Calculated properties

PET-OMAD-S (machine-learned potential) run on NbW3 (Fm-3m), (110) surface, 4.5 Å film finished: surface energy = 3.06 J/m²
DFT-HSE06 run on monoclinic ordered InP0.625Sb0.375 (Pm), neutral O_i, 32 atoms per supercell, pure elements as reference (remark: doubtful: it includes the strain energy of another functional's geometry) finished: formation energy = -1.70 eV
DFT-HSE06 run on tetragonal Y2TiInN (P4/mmm), substitutional vanadium impurity at the Ti site, 16.7% V substitution finished: net spin moment of the cell = 12.11 μB, largest spin moment on one atom = 2.205 μB
r²SCAN+D3(BJ) run on monoclinic hafnium trisulphide (P2_1/m), In_S (site 3 of 3), 1/24 substitution finished: lattice constant a = 5.180 Å, lattice constant b = 3.546 Å, lattice constant c = 8.930 Å, mean distance from the doped site to its 4 nearest neighbours = 2.698 Å, change in volume per atom = -0.432 %
DFT-HSE06 run on Ag2HgGeSTe3 (Cm) finished: theoretical widest gap near the Fermi level = 0.730 eV, theoretical gap between filled and empty levels = 0.730 eV
DFT-PBEsol run on tetragonal Rh8Ni (I4/mmm), (110) surface plane, film thickness 11.3 Å finished: surface energy = 2.78 J/m²
MACE-MPA-0 (machine-learned potential) run on YCuO3 (Pbcm) finished: volume = 12.7 Å³ per atom
HISS run on WAlO4 (P21/c), (001) surface, 10.0 Å film (remark: doubtful) finished: theoretical smallest direct gap = 0.307 eV
PET-OMat-S+D3(BJ) (machine-learned potential) run on monoclinic Bi5SbSe2Te7 (Cm) finished: shear modulus (Hill average) = 18.48 GPa, Young's modulus (Hill average) = 48.00 GPa, Poisson's ratio (Hill average) = 0.299
DFT-r2SCAN run on monoclinic Nb2W6Mo3 (C2/m), (100) surface plane, film thickness 14.2 Å finished: mean distance to the nearest neighbour = 2.644 Å, distance between the film's outermost nuclei = 12.68 Å, shortest distance between two atoms = 2.517 Å
rVV10 run on orthorhombic InSb3S6 (Cmc2_1), ultrathin sheet, 1L nanosheet finished: electron affinity = 4.60 eV
HSE12s run on CoAuSn4, thin (10-10)-oriented layer, ~8 Å thick ({211} of the parent cubic lattice) finished: theoretical band gap = 0.00 eV
DFT-PBEsol run on orthorhombic ZrTa3Ga2 (Fmm2), Sn_Ta (next to 4 Ga, 8 Ta and 3 Zr), 1/18 substitution finished: substitution energy = 0.86 eV
SCAN+rVV10 run on orthorhombic Nb3W6TaMo2 (Immm) finished: formation energy = -0.09 eV per atom
DFT-HSE06 run on tetragonal RhPd4Zn5 (P4/mmm), (101) surface plane, film thickness 5.9 Å finished: density of states within about 0.2 eV of the Fermi level = 0.276 states/eV per atom
DFT-PBEsol run on hexagonal YPd2Sb (P6_3/mmc), (10-10) surface plane, film thickness 11.7 Å finished: work function = 3.56 eV
DFT-PBEsol run on triclinic Lu4Hf3O12 (P-1), P_O (site 6 of 6), 1/24 substitution finished: net spin moment of the cell = 1 μB, largest spin moment on one atom = 0.433 μB
DFT-HSE06 run on orthorhombic EuZnAl3 (F222) finished: magnetic moment = 1.41 μB per atom
HLE17 run on hexagonal Hf2TiAl3 (P6_3/mmc), (10-10) surface plane, film thickness 9.2 Å finished: density of states within about 0.2 eV of the Fermi level = 1.034 states/eV per atom
DFT-HSE06 run on triclinic AgTlSn2Cl6 (P1), neutral Ag_Sn (6-fold site), 30 atoms per supercell, pure elements as reference (remark: doubtful: it includes the strain energy of another functional's geometry) finished: formation energy = 1.88 eV
DFT-PBEsol run on tetragonal Mg5Rh4Pt (P4/mmm) (remark: without LO-TO splitting) finished: highest zone-center phonon = 337 cm⁻¹
DFT-PBEsol run on tetragonal VNi (P4/nmm) finished: formation energy = -0.18 eV per atom
WC run on LiCrSe2, thin (11-20)-oriented layer, roughly 7 Å in thickness, a {110} face of the cubic parent, outermost lithium substituted with sodium finished: magnetic moment = 0.75 μB per atom
DFT-r2SCAN run on rhombohedral Sc8C3Se4O (R-3m), neutral H_i, supercell of 32 atoms finished: density of states within about 0.4 eV of the Fermi level = 0.300 states/eV per atom
DFT-PBEsol run on tetragonal Cs2AgPbCl6 (I4/m), Br_Cl (site 1 of 2), 1/18 substitution finished: lattice constant a = 7.508 Å, lattice constant c = 10.66 Å, mean distance from the doped site to its 2 nearest neighbours = 2.748 Å, change in volume per atom = 0.872 %
DFT-PBEsol run on trigonal MoPd2Au2 (P-3m1), (10-10) surface plane, film thickness 7.2 Å finished: density of states within about 0.2 eV of the Fermi level = 0.789 states/eV per atom
DFT-PBEsol run on tetragonal Ca4LaSe5 (I4/mmm), neutral v_Ca (site 2 of 2), supercell of 30 atoms finished: density of states within about 0.4 eV of the Fermi level = 0.092 states/eV per atom
optB88-vdW run on rhombohedral perovskite LaCuO3, Ta_Cu, 1/8 substitution finished: density of states within about 0.4 eV of the Fermi level = 0.254 states/eV per atom
DFT-HSE06 run on monoclinic PtPd5 (C2/m), (100) surface plane, film thickness 9.0 Å finished: density of states within about 0.2 eV of the Fermi level = 1.125 states/eV per atom
r²SCAN+SOC run on orthorhombic WPt2 (Immm), In_Pt, 5.56% In substitution finished: density of states within about 0.4 eV of the Fermi level = 0.510 states/eV per atom
mBEEF run on TaIr (Pmma), Nb substituting for Ta (site 2 of 2), 8.33% Nb finished: density of states within about 0.4 eV of the Fermi level = 0.748 states/eV per atom
PET-MAD-S 1.6 (machine-learned potential) run on tetragonal ScNbSi (P4/nmm), neutral v_Nb, 24 atoms per supercell, pure elements as reference finished: formation energy = 2.14 eV